Simulation summary

With PET-OMat-S (machine-learned potential), we obtain for tetragonal NiRhTi₂ (space group No. 123) (same cell size and shape as Sc₂RhNi) (remark: without LO-TO splitting) a highest zone-center phonon of 222 cm-1.

Calculations on tetragonal TaKF₆ (space group No. 132) with DFT (PBEsol) (remark: without LO-TO splitting) yield a highest zone-center phonon of 678 cm-1.